{"compound": "Sr4PtO6", "space_group": "R-3c", "method": "DFT (PBEsol)", "calculated band gap [eV]": 2.20}
{"compound": "AlSc4N5", "space_group": "Immm", "system": "(001) biaxial strain, ε = +1.5%", "method": "HSE03", "calculated band gap [eV]": 1.10}
{"compound": "zinc-blende ZnS", "space_group": "F-43m", "system": "+1.2% shear strain between [001] and [110]", "expt.": "unstrained ZnS (zinc blende, F-43m): band gap = 3.7 eV", "method": "HSE06@PBE", "calculated band gap [eV]": 3.37}
{"compound": "LiCu3O8", "space_group": "Amm2", "method": "DFT (PBE)", "calculated band gap [eV]": 0.00}
{"compound": "In8SeS4Te3", "space_group": "Cmm2", "system": "[001] axis strained by +1.5%, remaining dimensions unchanged", "method": "DFT (PBEsol)", "calculated band gap [eV]": 0.00}
{"compound": "Ba2Ta2O7", "space_group": "Fd-3m", "method": "HSE06@PBE", "calculated band gap [eV]": 2.67}
{"compound": "AlGa5N6", "space_group": "R3", "system": "(0001) biaxial strain, ε = -0.8%", "method": "DFT-LDA", "calculated band gap [eV]": 2.28}
{"compound": "Ti2HfSrBa2O9", "space_group": "Cmmm", "system": "(001) biaxial strain, ε = -1%", "method": "DFT-LDA", "calculated band gap [eV]": 2.03}
{"compound": "Ti2BiLiO6", "space_group": "R3", "system": "(0001) biaxial strain, ε = +2%", "method": "HSE06 hybrid DFT", "calculated band gap [eV]": 4.08}
{"compound": "AlGa4PAs4", "space_group": "Cm", "method": "HSE06@PBE", "calculated band gap [eV]": 1.81}
{"compound": "Cs2PbZnBr6", "space_group": "Pmm2", "method": "DFT (PBE)", "calculated band gap [eV]": 1.93}
{"compound": "GaB2Al3P6", "space_group": "P31m", "method": "HSE06@PBE", "calculated band gap [eV]": 1.68}